1. Ca₂Pd₂TeSeO₁₂ (C2): optB86b-vdW (remark: doubtful: it includes the strain energy of another functional's geometry) energy of mixing from CaPdSeO6 and CaPdTeO6 in the P312 structure 1.962 meV/atom
2. MgRuSi₄ (Fmmm), neutral magnesium vacancy (VMg), 24-atom supercell, elemental reference states: PET-OMat-S (machine-learned potential) formation energy 0.52 eV
3. RuIrCu₂Al₈ (P422), silver replacing copper (AgCu) (next to 8 Al and 2 Ru), substituted fraction x = 1/8: MS1 density of states within about 0.4 eV of the Fermi level 0.431 states/eV per atom
4. Sr2Ag2PBi (P3m1), (11-20) surface, 6.9 Å film: HSE (remark: doubtful: it includes the strain energy of another functional's geometry) surface energy 0.48 J/m2